1. HMe-amd adsorbed on Si-terminated MnP-type RhSi(011) (axes b < a < c), HMe-amd: N,N'-dimethylacetamidine: optB88-vdW//rev-vdW-DF2 (remark: the same calculation in rev-vdW-DF2 missed its lab check on binding energies) G_ads (harmonic), 10 Pa, 200 °C -0.75 eV, G_ads (harmonic), 10 Pa, 300 °C -0.48 eV, G_ads (harmonic), 10 Pa, 400 °C -0.21 eV
2. CH2C(OH)CHCO adsorbed on Rh(111): rev-vdW-DF2 (remark: this method missed its lab check on binding energies) G_ads (harmonic), 10 Pa, 200 °C -1.55 eV, G_ads (harmonic), 10 Pa, 300 °C -1.23 eV, G_ads (harmonic), 10 Pa, 400 °C -0.92 eV
3. CH3NC(CH3)NCH2 on Ru(10-11): rev-vdW-DF2 (remark: this method missed its lab check on binding energies) G_ads (harmonic), 10 Pa, 200 °C -2.37 eV, G_ads (harmonic), 10 Pa, 300 °C -2.07 eV, G_ads (harmonic), 10 Pa, 400 °C -1.77 eV
4. AlH(CH3)I adsorbed on Al/Sc-terminated Al3Sc(111): optB88-vdW//rev-vdW-DF2 (remark: the same calculation in rev-vdW-DF2 missed its lab check on binding energies; some starts fell apart, so it may be short-lived) G_ads (harmonic), 10 Pa, 200 °C -0.57 eV, G_ads (harmonic), 10 Pa, 300 °C -0.30 eV, G_ads (harmonic), 10 Pa, 400 °C -0.04 eV